Computed values

crystal	space group	system	method	remark	result
GaAs	F4̄3m	substitutional S on the As site at the As-core 90° Shockley partial, Burgers vector 1/6⟨112⟩, line along ⟨110⟩, glide plane (111), core structure: glide set, with the double-period reconstruction, one defect per 16.0 Å of line	HSE06 on r2SCAN geometries	not checked against measurements	most stable charge state at the dislocation core with the Fermi level at mid-gap -1 e; thermodynamically stable defect charge state in bulk, midgap Fermi level 1 e
w-InN	-	substitutional aluminum on the indium site	r²SCAN	-	minimum Al–N interatomic distance in charge state 0 1.93 angstrom; off-center distance of the Al dopant, charge state 0 0.01 angstrom